{"formula": "SnCd2Cs2Sb", "sg": "P4mm, no. 99", "xc": "r2SCAN meta-GGA", "phonon-limited resistivity at 300 K [μΩ cm]": 57.0}
{"formula": "stannite-type HgCu2SiTe4", "expt.": "density 6.551 g/cm³ (stannite, 300 K, X-ray)", "xc": "r2SCAN+rVV10", "density [g/cm³]": 6.53, "energy above competing phases [meV/atom]": -5, "cohesive energy [eV/atom]": 3.11}
{"formula": "MoHg2Te2O8", "sg": "C2/c, no. 15", "xc": "HSE06 hybrid DFT", "electronic permittivity": 3.03, "lowest optical vibration at Γ [cm⁻¹]": 11, "highest vibration at Γ, with the longitudinal shift [cm⁻¹]": 958}
{"formula": "AcS3", "sg": "P63/m", "xc": "r2SCAN meta-GGA", "density [g/cm³]": 3.96, "energy above competing phases [meV/atom]": 723, "cohesive energy [eV/atom]": 4.00}
{"formula": "Cd2At2IO9(IO3)", "sg": "P21", "xc": "r2SCAN+D4", "calculated band gap [eV]": 3.49}
{"formula": "MnBr2", "sg": "Fd-3m, no. 227", "xc": "r2SCAN+U+rVV10", "magnetic moment [μB per atom]": 0.00}
{"formula": "NbTaS", "sg": "P4/nmm, no. 129", "xc": "r2SCAN meta-GGA", "magnetic moment [μB per atom]": 0.00}
{"formula": "AuRbI2Br2", "sg": "P21/c, no. 14", "xc": "HSE06 hybrid DFT", "calculated band gap [eV]": 1.63}